DFT results

When an O atom (bonded to 2 In and 1 Ga; 1.80 Å from the defect) at interstitial H (charge +1; as a hydroxyl; nearest metals Zn at 2.5 Å, In at 2.6 Å, Ga at 2.6 Å, In at 2.7 Å and In at 3.0 Å) in amorphous In-Ga-Zn-O (In:Ga:Zn = 4:1:1) is calculated with LAK on r2SCAN geometries (remark: such values missed their lab check; a learned potential made the glass), the ¹⁷O C_Q is -2.65 MHz.
When the reaction Ge2H6 → GeH2* + H* + GeH3* (in which further bonds part too) on clean Si$_{0.5}$Ge$_{0.5}$(100)-p(2×2) with buckled dimers (lateral cell area 1.22 nm², under 10 Pa of gas) is calculated with transition-state theory on HSE06-D3(BJ)//r2SCAN+rVV10 (remark: r2SCAN+rVV10 missed its lab check on sticking probabilities; a lower path may exist; one random arrangement of the alloy; other bonds change too; with estimated vibrations), the log10(r$_{net}$ / s⁻¹) per site at 150 °C, competing reactions neglected is 2.4, the log10(r$_{net}$ / s⁻¹) per site at 250 °C, competing reactions neglected is 1.8, the log10(r$_{net}$ / s⁻¹) per site at 350 °C, competing reactions neglected is 1.5 and the log10(r$_{net}$ / s⁻¹) per site at 450 °C, competing reactions neglected is 1.2.
When an Si2=N• dangling bond near the Si$_3$N$_4$/polar Al$_{0.25}$Ga$_{0.75}$N interfaces (3.3 Å into the amorphous Si3N4 from interface 1, the metal face, (0001), of Al0.25Ga0.75N against Si3N4) is calculated with hybrid DFT (HSE06) (remark: one site in one model), the total spin magnetisation in charge state 0 is 1 μ_B, the d(N–Si), shortest bond of the N atom, q = 0 is 1.702 angstrom, the intrinsic atomic orbital (IAO) partial charge of N in charge state 0 is -0.79 e and the largest Hirshfeld atomic magnetic moment, on N, in charge state 0 is 0.69 μ_B.
We ran r2SCAN+rVV10 on one Sr atom on free-standing monolayer 1H-MoS2 with a vacancy of one Mo and all its six S neighbours (where it lands, in a periodic sheet of 74 atoms) and found that its highest occupied level relative to vacuum on the atom side is -5.28 eV and its absolute LUMO level on the vacuum scale, atom side is -5.05 eV.
When SiMe2(NMe2)2 adsorbed on fluorinated β-Ga2O3(010), with 2.9 terminal F and 8.7 bridging F per nm² (intact molecule, surface coverage 0.73 nm^-2) is calculated with rev-vdW-DF2//r2SCAN+rVV10 (remark: not checked against measurements; the surface is metastable, as it has a lower form), the E$_{slab}$+ads − E$_{slab}$ − E$_{ads}$,free is -2.06 eV.
When As on Si's site next to interstitial C in diamond cubic Si (space group Fd-3m) (charge 0, spin 1/2, about Cs symmetry, nucleus: Si with 1 C at 1.86 Å and 3 Si at 2.32 to 2.43 Å, 1.86 Å from the atom with the most spin) is calculated with DD-PBE0 on HSE06 geometries (remark: sensitive to the k-mesh; the isotropic part lacks core polarization), the isotropic hyperfine constant a(²⁹Si) is 27.5 MHz and the anisotropic HF interaction constant b for ²⁹Si (defined by A∥ = a + 2b) is -0.14 MHz.
We ran RPBE//rev-vdW-DF2 on SiIOH/MoSi$_2$(10-11) (hexagonal phase, Si termination) (remark: the same calculation in rev-vdW-DF2 missed its lab check) and found that its reaction energy of formation from gaseous H$_2$O, SiH$_4$, HI and H$_2$ is -1.67 eV.
We ran scalar-relativistic CCSD(T) on a single gas-phase pair of neutral N and Ag atoms (lowest electronic state found, classical scattering, repulsive part of the potential, vs. center-of-mass energy) (remark: not checked against measurements) and found that its momentum-transfer cross section at 100 eV is 2.60 Å², its momentum-transfer cross section at 300 eV is 1.55 Å², its momentum-transfer cross section at 1000 eV is 0.785 Å² and its momentum-transfer cross section at 3000 eV is 0.351 Å².
We ran harmonic transition-state theory on optB88-vdW//rev-vdW-DF2 on the reaction CH2NH2* → CH2* + NH2* on Co(0001) (remark: the same calculation in rev-vdW-DF2 missed its lab check on barriers) and found that its log10 of the forward rate constant in s⁻¹ at 200 °C is 4.0, its log10 of the forward rate constant in s⁻¹ at 300 °C is 5.7, its log10 of the forward rate constant in s⁻¹ at 400 °C is 6.8 and its 300 °C reverse rate constant per site at unit coverages, log10(k/s⁻¹) is 3.1.
We ran r2SCAN + T-matrix and Boltzmann transport on a substitutional Ga impurity at the C site (Ga$_{\mathrm{C}}$) in 4H-SiC (space group P6$_3$mc) (4H polytype, hexagonal carbon site, q = +2, 3 unpaired spins, without phonon-carrier scattering, orientation-averaged) (remark: this method missed its lab check on dopants that give free carriers; the defect's scattering is probably a little low; leaves out scattering by the defect's spin or reorientation; rough, as it's largely extrapolated to long waves) and found that its κ$_{lat}$(300 K) at a defect concentration of 1×10²¹ cm⁻³ is 61.3 W/(m·K).
We ran DFT (r2SCAN) on P42/nmc tetragonal ZrO$_2$, Zn on 3.12% of cation sites, compensating O vacancies on 1.56% of O sites (fully relaxed, single Zr$_{31}$ZnO$_{63}$ SQS) (remark: not checked against measurements) and found that its mean optical dielectric constant is 5.02.
We ran r2SCAN+rVV10 on initially bare Al(110), after adsorbing 17.8 S per nm² (0.90 nm² cell) (remark: a rebuilt layer, which a real surface needn't reach; this method missed its lab check on level shifts) and found that its electron work function is 4.62 eV and its change in work function from the unmodified surface is 0.44 eV.
We ran r2SCAN+rVV10 on orthorhombic Pca2_1 HfO$_2$:Ce with Ce on 6.25% of cation sites and the dopants put into adjacent cation planes in turn, the planes normal to the polar phase's c axis (Hf$_{30}$Ce$_2$O$_{64}$ cell at zero stress, coherent polarization reversal in which polar layers become spacers and vice versa) (remark: this method missed its lab check; another path to the same state is lower; real films switch at far lower fields) and found that its intrinsic switching field from the maximum slope of the energy path, forward is 15.8 MV/cm and its E$_c$ (intrinsic, max. path slope, backward) is 15.9 MV/cm.
We ran ωB97M-V/SMD//B3LYP-D4 with 12 explicit outer waters on the aqueous acid–base equilibrium [Cu(NO$_3$)(H$_2$O)$_3$] ⇌ [Cu(NO$_3$)(OH)(H$_2$O)]⁻ + H⁺ + H$_2$O (ligand, in any protonation state: nitrate) (remark: this method missed its lab check; the method's mean absolute error on like measurements is 1.6 log units) and found that its −log K$_a$ at 25 °C is 10.1 and its standard free energy of reaction (ΔG°_r, 25 °C) is 57.4 kJ/mol.
When RuO(C$_6$H$_6$)* → Ru(C$_6$H$_6$)* + O* on Ru(10-11) is calculated with RPBE//rev-vdW-DF2 (remark: close to its periodic image, so may depend on the cell's size), the intrinsic activation energy of the surface step, from the adsorbed reactant is 0.31 eV.
We ran one-shot HSE06 on r2SCAN+rVV10 orbitals and geometries on a free-standing (110) film of 4 cation layers cut from monoclinic (P21/c) HfO2 (bare) (remark: not checked against measurements) and found that its γ$_{surf}$ (mean of both faces) is 1.45 J/m2 and its relative energy ΔE referenced to monoclinic P21/c bulk is 855.0 meV per cation.
We ran ωB97X-D3(BJ) on the product complex for the gas-phase protonolysis reaction MoOF$_4$ + HI → MoOF$_3$I + HF (singlet state) and found that its H–F distance (bond formed in the reaction) is 0.94 angstrom and its Mayer bond order of the new H–F bond made by the reaction is 0.91.
When tetragonal ZrO$_2$:Ti (P42/nmc, Ti at 6.25% of cations) (in-plane lattice fixed to the polar phase's (111) plane at +1% biaxial strain, most stable orientation of this phase, one Zr$_{30}$Ti$_2$O$_{64}$ special quasirandom structure) is calculated with DFT (PBEsol) (remark: the same calculation in r2SCAN+rVV10 missed its lab check; the tetragonal cell is distorted, and is tetragonal only on average), the mean static relative permittivity at constant strain is 50.6, the zero-frequency out-of-plane permittivity, strain-clamped, with the fourfold axis roughly 55° from the film normal is 40.1, the smallest principal value of ε$_r$^S (static) is 20.1, the intermediate principal value of the clamped static dielectric tensor is 50.6 and the highest principal static k value at fixed strain is 81.1.
We ran transition-state theory on r2SCAN+rVV10 on the reaction O-H* + MoO2Cl2 → O-MoO2Cl* + HCl at a full inhibitor layer of butyltrihydroxysilane (bound by Si(nBu)(OH)3 + OH* → SiC4H11O3* + H2O; 3.6 per nm²), less one molecule per cell, on amorphous Al2O3 with 7.2 OH per nm² (1.11 nm² cell, gas at 10 Pa) (remark: not checked against measurements; one patch of a glass that a learned potential made; the separated products may be too high; the slab has a lower form; with estimated vibrations) and found that its E$_A$ (Arrhenius) for volatile product desorption at 400 °C is 0.34 eV, its lg(A/s⁻¹), desorption of the gaseous product, T = 400 °C is 15.1 and its decadic logarithm of the rate constant for release of the gaseous product from the surface in s⁻¹ at 400 °C is 12.5.
When a Ga atom (with a share of the trapped electrons; neighbours O at 1.89, 1.90, 1.95 and 2.10 Å; nearest metal Ga at 2.38 Å; 1.45 Å from the defect) at an O vacancy holding one H (charge -1; as H on metal; the missing O was bonded to 2 Ga and 2 Zn; nearest metals Ga at 1.4 Å, Ga at 1.7 Å, Ga at 2.1 Å, Ga at 3.0 Å and Ga at 3.6 Å) in amorphous gallium-zinc oxide (5:1 Ga:Zn) is calculated with HSE06 on r2SCAN geometries (remark: such values missed their lab check; a learned potential made the glass; metals trap two of the electrons, and in HSE06 such forms are almost never as stable as charge +1; the sign means little, as η is near 1), the ⁷¹Ga quadrupole coupling constant (C_Q) is -13.3 MHz and the electric field gradient asymmetry parameter is 0.91.
When a C atom (bonded to H and 2 C; one of 3 alike) of intact adsorbed pyridine on F/a-SiO$_2$ at 4.1 F atoms nm⁻² (at a coverage of 0.69/nm²) is calculated with r2SCAN+rVV10 (remark: one small patch, and a learned potential made the glass; the surface is metastable, as it has a lower form), the bonded C–H distance is 1.08 angstrom, the minimum C–C bond length is 1.38 angstrom, the upper end of the C–C bond-length range is 1.39 angstrom and the height h above the top non-H atom of the adsorbate-free slab is 2.5 angstrom.
When the reaction OH* + H* → O* + H2(g) (elimination from an adsorbed fragment; the group's H leaves with the other site's H) at two neighbouring top atoms (Ga-OH and Ga-H) on H-terminated GaN(0001) apart from the reaction site (θ_H = 0.75 ML, cell area 1.05 nm²) is calculated with transition-state theory on rev-vdW-DF2//r2SCAN+rVV10 (remark: not checked against measurements; the surface rearranged as it relaxed), the log10 of the rate constant in s⁻¹ at 700 °C is 5.4, the log10 of the rate constant in s⁻¹ at 900 °C is 6.5 and the log10 of the rate constant in s⁻¹ at 1100 °C is 7.3.
We ran DFT (r2SCAN) on GaAs (F-43m) at a substitutional Cd doping level of 8.1×10²⁰ cm⁻³ (Ga-site dopant fraction x = 3.7%) (neutral dopants in a periodic supercell, undoped r2SCAN lattice parameters, without SOC) (remark: not checked against measurements) and found that its depth of the Fermi level below the VBM (pristine host, same hole density, compensating jellium) is 0.251 eV.
We ran r2SCAN+rVV10 with PBEsol's Born charges and ε∞ on perovskite GdAlO3 (stress-free, space group Pnma, pseudocubic axes a ≤ b ≤ c, single domain at 0 K and fixed strain) and found that its static relative permittivity along the a axis is 16.8, its ε$_b$(0) is 17.9 and its static relative permittivity along the c axis is 17.9.
When the reaction AsH$_2$Cl(g) + e⁻ → AsHCl(g) + H⁻(g) is calculated with ωB97M-V//ωB97X-D3(BJ) (remark: not checked against measurements), the 0 K thermochemical limit for the reaction is 2.15 eV.
We ran r2SCAN+rVV10 on the reaction O-H* + Ru(EtCp)2 → O-Ru(EtCp)* + EtCpH (Ru(EtCp)2 = bis(ethylcyclopentadienyl)ruthenium) on TiN(111), with a full layer of O in the places of the next N, and H on one O in three (0.93 nm² cell) (remark: not checked against measurements) and found that its adsorbed-product state energy with respect to the isolated reactants is 0.57 eV, its E(separated products) − E(separated reactants) is 0.97 eV and its product desorption energy is 0.40 eV.
We ran scalar-relativistic PBE0 on an isolated pair of neutral Cs atoms (lowest electronic state found, classical scattering by the repulsive part of the potential, by centre-of-mass energy) (remark: not checked against measurements) and found that its momentum-transfer cross section at 100 eV is 7.19 Å², its momentum-transfer cross section at 300 eV is 4.23 Å², its momentum-transfer cross section at 1000 eV is 2.22 Å² and its momentum-transfer cross section at 3000 eV is 1.16 Å².
We ran PBE0-D3(BJ)//ωB97X-D3(BJ) on the gas-phase dissociative electron attachment e⁻ + GeCl3(SMe) → GeCl2(SMe)⁻ + Cl (remark: not checked against measurements) and found that its 0 K thermochemical limit for the reaction is 0.48 eV.
When Ge_Ta in a-TaN (arithmetic mean over sites) is calculated with PBEsol on r2SCAN geometries (remark: not checked against measurements; a learned potential made the glass; the glass settled further at some sites), the substitution energy with bulk Ge and bulk Ta as reference states is 2.76 eV.
When the gas-phase dissociation PPhCl2 → PCl2 + Ph is calculated with B2GP-PLYP-D3(BJ)//ωB97X-D3(BJ) (remark: not checked against measurements), the D_0 is 3.45 eV.
We ran hybrid DFT (HSE06) on the Co interstitial (Co$_{\mathrm{i}}$) in Ge (remark: a lower state may be missing; a further charge may be stable; this method missed its lab check) and found that its upper limit of the stable charge-state range is 1 e and its q$_{min}$ (lowest stable charge state) is 0.00 e.
We ran DFT (r2SCAN) on an O atom (bonded to 2 In, 1 Ga and 1 Zn; 3.51 Å from the defect) at interstitial H (charge -1; as H on metal; nearest metals In at 1.7 Å, Ga at 2.4 Å, In at 2.6 Å, In at 3.1 Å and In at 3.2 Å) in amorphous InGaZnO4 (remark: such values missed their lab check; a learned potential made the glass; usually not the lowest form at this charge) and found that its ¹⁷O C_Q is -2.15 MHz and its electric field gradient asymmetry parameter is 0.67.